Simulation summary

[rev-vdW-DF2] NiPd3 in Pm-3m (remark: doubtful): net magnetization = 0.3 μ_B/atom
[BLYP] orthorhombic diiron carbide (Fe2C) in Pnnm, No. 58, (100) in-plane biaxial strain of +3%: net magnetization = 1.1 μ_B/atom [observed: unstrained Fe2C (ε): saturation moment per atom = 1.15 μB]
[LAK] cubic BiFeO3: net magnetization = 1.0 μ_B/atom [observed: BiFeO3 (perovskite): saturation moment per atom = 0.01 μB (in a saturating field, 5 K, weak ferromagnetism of canted antiferromagnet, epitaxial film, SQUID magnetometry)]
[GGA-PBE] B2 CuTi, input structure in space group P4/mmm (remark: doubtful: the cells may be in different spin or electronic states, so their differences needn't come from the stated change): net magnetization = 0.4 μ_B/atom
[mBJ] CrTaO4 in I41md: net magnetization = 0.5 μ_B/atom
[r²SCAN] AuMn2VO4 in Pmmm: net magnetization = 1.5 μ_B/atom
[DFT-LDA] cubic europium telluride (EuTe) in Fm-3m, No. 225: net magnetization = 3.5 μ_B/atom
[RPBE] hexagonal iron monosilicide (FeSi) in P6_3/mmc, No. 194: net magnetization = 0.8 μ_B/atom [observed: FeSi (phase not stated): saturation moment per atom = 0.1 μB (5 K, disordered alloy, per Fe atom, magnetisation measurements)]